r²SCAN+rVV10 gives the reaction [C4H9O3P]H* + MoOCl4 → [C4H9O3P]MoOCl3* + HCl at a full inhibitor layer of butylphosphonic acid (bound by BuPO3H2 + OH* → PC4H10O3* + H2O; 3.4 per nm²) on amorphous SiO2 with 4.1 OH/nm² (lateral cell area: 1.45 nm²) (remark: an unconfirmed saddle; one patch of a glass that a learned potential made; the slab has a lower form) an atoms-in-molecules (AIM) charge of the reacting O atom at the transition state of -1.48 e, an atoms-in-molecules (AIM) charge of the reacting H atom at the transition state of 0.49 e, an atoms-in-molecules (AIM) charge of the reacting Mo atom at the transition state of 2.46 e and an atoms-in-molecules (AIM) charge of the reacting Cl atom at the transition state of -0.38 e.